With PBE, we obtain for the (100) surface plane of CoFe (space group Cmmm, no. 65) (7.1 Å film) a calculated band gap of 0.00 eV. Experimentally, bulk CoFe (phase not stated) has a band gap of 0 eV (metallic, no gap).